## hydroxylated (101) face of α-cristobalite SiO$_{2}$ with 4.9 OH nm⁻² present as single silanols, band of the O-H stretch of OH bonded to B (one mode per cell) at the reacting site after the step B-O-H* + Hf(NMe2)4 → B-O-Hf(NMe2)3* + HNMe2 (earlier: BCl3 binds at O-H and loses Cl as HCl, then H2O replaces the grafted group's Cl with OH, releasing HCl (twice)), cell covering 1.6 square nanometres
r2SCAN+rVV10 results
remark: not checked against measurements; the product may have lower forms
infrared intensity (per cell, field normal to the surface): 14 km/mol